Computed values

At the DD-PBE0 level, the Cl_O defect in amorphous InGaZnO4 with a low mass density of 5.24 g cm⁻³ (remark: a learned potential made the glass; not checked against measurements) shows a standard deviation across sites of the reaction energy ΔE for V_O (q = +2) + ½Cl2 → filled vacancy (q = +1) at E_F = E_CBM of 0.42 eV.

At the DFT-r2SCAN level, chlorine substituting for oxygen in amorphous indium gallium zinc oxide (In:Ga:Zn = 1:4:1) (remark: a learned potential made the glass; not checked against measurements; the sites that gave a value needn't be typical) shows a standard deviation across sites of the reaction energy ΔE for V_O (q = 0) + ½Cl2 → filled vacancy (q = +1) at E_F = E_CBM of 0.54 eV and a standard deviation across sites of the reaction energy ΔE for V_O (q = +2) + ½Cl2 → filled vacancy (q = +1) at E_F = E_CBM of 0.68 eV.

At the DFT-HSE06 level, fluorine substituting for oxygen in amorphous indium gallium zinc oxide (In:Ga:Zn = 2:3:1) (remark: a learned potential made the glass; not checked against measurements) shows a standard deviation across sites of the reaction energy ΔE for V_O (q = +2) + ½F2 → filled vacancy (q = +1) at E_F = E_CBM of 0.44 eV.

According to DFT-r2SCAN, one Cl atom replacing one O atom in amorphous In-Zn oxide (In:Zn atomic ratio 1:2) (remark: a learned potential made the glass; not checked against measurements; the sites that gave a value needn't be typical) has a standard deviation across sites of the reaction energy ΔE for V_O (q = 0) + ½Cl2 → filled vacancy (q = +1) at E_F = E_CBM of 0.45 eV and a standard deviation across sites of the reaction energy ΔE for V_O (q = +2) + ½Cl2 → filled vacancy (q = +1) at E_F = E_CBM of 1.01 eV.